Simulation summary

Q: What does r²SCAN give for CsIBr [Cm]?
A: The computed lowest direct bandgap is 1.920 eV.

Task: estimate the r2SCAN0 result for C2H3InClN [P21/m] (at 0.5 GPa).
Answer: computed lowest direct bandgap 2.010 eV

Q: What does rVV10 give for C6H16B2Cl4N2 [P-1, triclinic]?
A: The computed lowest direct bandgap is 5.782 eV.

Task: estimate the r²SCAN result for orthorhombic lanthanum tantalate.
Answer: computed lowest direct bandgap 3.694 eV